Calculated properties

* CsRbTe (F-43m): r²SCAN total energy with respect to the P4/nmm structure 8.51 meV per atom
* hexagonal lanthanum fluorosulfide (P-6m2): PET-MAD-S 1.6 (machine-learned potential) total energy with respect to the P4/nmm structure 66.86 meV per atom
* orthorhombic TiAg2 (Cmcm): PET-OMat-S (machine-learned potential) (remark: not the ground state) total energy with respect to the P4/nmm structure 82.21 meV per atom